DFT results

| Formula | System | Theory | Remark | E(TS) − E(adsorbed state) [eV] | Energy of the transition state relative to the isolated reactants [eV] | Reverse barrier height referenced to the adsorbed products [eV] | max_(i<j) (E$_{j}$ − E$_{i}$) along the reaction path, including desorption [eV] |
|---|---|---|---|---|---|---|---|
| AlF$_{3}$ in the amorphous phase | ligand transfer F* + AlCl(CH3)2 → Cl* + AlF(CH3)2, which hands Cl to a top Al atom (originally bonded to 5 F), 1.39 nm² cell | RPBE//r²SCAN+rVV10 | r2SCAN+rVV10 missed its lab check on barriers; a higher saddle may lie on the way; a lower path may exist; one site of one small amorphous model; the barrier may be largely the molecule's release from another site | 0.86 | -0.15 | 0.11 | 1.13 |